La2NiGa8 [P4/mmm] | DFT-r2SCAN | permittivity at 633 nm (ε1): -10 | permittivity at 633 nm (ε2): 30
Ca4IrPd [C2/c] | DFT-r2SCAN | permittivity at 633 nm (ε1): -3.3 | permittivity at 633 nm (ε2): 12
K3Cu2PdBr9 [P-3m1] | r²SCAN+U+rVV10 | permittivity at 633 nm (ε1): -2.0 | permittivity at 633 nm (ε2): 3.2
SrZnSn2 [P2_1/m] | DFT-r2SCAN | permittivity at 633 nm (ε1): 7.2 | permittivity at 633 nm (ε2): 17
LaNiO3 [R-3c] | r²SCAN+U | permittivity at 633 nm (ε1): 1.5 | permittivity at 633 nm (ε2): 3.6
La8AsSe3S4 [R-3m] | r²SCAN+rVV10 | permittivity at 633 nm (ε1): -0.89 | permittivity at 633 nm (ε2): 1.9
RhTi6S12 [C2/m] | DFT-r2SCAN | permittivity at 633 nm (ε1): 3.7 | permittivity at 633 nm (ε2): 11
La3Cu6Ga5 [Immm] | DFT-r2SCAN | permittivity at 633 nm (ε1): -2.6 | permittivity at 633 nm (ε2): 19
W7Cr [R-3m] | DFT-r2SCAN | permittivity at 633 nm (ε1): 3.6 | permittivity at 633 nm (ε2): 28
AuTe2F [Cm] | r²SCAN+rVV10 | permittivity at 633 nm (ε1): 9.9 | permittivity at 633 nm (ε2): 14
Ta2V3Ru [R-3m] | DFT-r2SCAN | permittivity at 633 nm (ε1): 5.8 | permittivity at 633 nm (ε2): 43
Y2RuCuC [P4/mmm] | DFT-r2SCAN | permittivity at 633 nm (ε1): 0.40 | permittivity at 633 nm (ε2): 14
AgGaSn3 [C2/m] | DFT-r2SCAN | permittivity at 633 nm (ε1): -15 | permittivity at 633 nm (ε2): 28
YMgPd2Ga2 [P-3m1] | DFT-r2SCAN | permittivity at 633 nm (ε1): -12 | permittivity at 633 nm (ε2): 9.8
LaAgZn2 [F-43m] | DFT-r2SCAN | permittivity at 633 nm (ε1): -13 | permittivity at 633 nm (ε2): 15
CaIrZn2 [Cmcm] | DFT-r2SCAN | permittivity at 633 nm (ε1): -9.3 | permittivity at 633 nm (ε2): 26
BaSc2Bi2 [I4/mmm] | r²SCAN+rVV10 | permittivity at 633 nm (ε1): 9.8 | permittivity at 633 nm (ε2): 10
PtAl4Ge [P4/mmm] | DFT-r2SCAN | permittivity at 633 nm (ε1): 15 | permittivity at 633 nm (ε2): 9.2
La4Y3ScTe8 [R-3m] | r²SCAN+rVV10 | permittivity at 633 nm (ε1): -0.92 | permittivity at 633 nm (ε2): 3.6
La2Ir2Cu [C2/c] | DFT-r2SCAN | permittivity at 633 nm (ε1): 4.4 | permittivity at 633 nm (ε2): 22
Ba2AgAl3Sn4 [P-4m2] | DFT-r2SCAN | permittivity at 633 nm (ε1): 4.1 | permittivity at 633 nm (ε2): 25
Ta2Cr3B4 [P2_1/c] | DFT-r2SCAN | permittivity at 633 nm (ε1): 1.2 | permittivity at 633 nm (ε2): 20
Ca2CuZn6 [P-3m1] | DFT-r2SCAN | permittivity at 633 nm (ε1): -22 | permittivity at 633 nm (ε2): 13
Y2AgC [R-3m] | DFT-r2SCAN | permittivity at 633 nm (ε1): 6.6 | permittivity at 633 nm (ε2): 15